## C22H12S4 (space group P-1, no. 2), at 2 GPa
HSE06+D3 results
electron effective mass: 2.90 mₑ

## wurtzite ZnO, -1.2% biaxial strain in the (10-10) plane
HSE06 results
electron effective mass: 0.24 mₑ
observed: unstrained ZnO (hexagonal, P63mc): electron mass 0.27 m_e (300 K)

## Pt4Na2SeS5 (space group Cm, no. 8)
PBEsol results
electron effective mass: 0.38 mₑ

## monoclinic Cu2SiS3, +5.4% shear strain between [100] and [010]
PBEsol results
electron effective mass: 0.21 mₑ

## C18H8N4O2 (space group C2/m, no. 12), +2% uniaxial strain along [100]
r²SCAN+D3(BJ)-ATM results
remark: doubtful
electron effective mass: 1.47 mₑ

## delafossite CuLaO2 (space group R-3m, no. 166), -1.5% biaxial strain in the (11-20) plane
vdW-DF results
electron effective mass: 0.89 mₑ

## ordered Sn0.5Si0.5O2 (space group P312, no. 149)
PBEsol results
electron effective mass: 0.57 mₑ

## CH4N2O (space group Pnma, no. 62)
HSE06+D3 results
electron effective mass: 1.02 mₑ